Computed values

At the r²SCAN+rVV10 level, a HfGe₂ (010)/Bi₂GeO₅ (100) stack (remark: this method failed a lab check: work of separation) shows a separation work of 2.53 J m-2. At the r²SCAN+rVV10 level, a LaZn₅ (0001)/monoclinic MoO₂ (010) stack shows a separation work of 2.06 J m-2, a shortest film–substrate distance of 1.94 angstrom and a junction contact potential of -2.40 eV.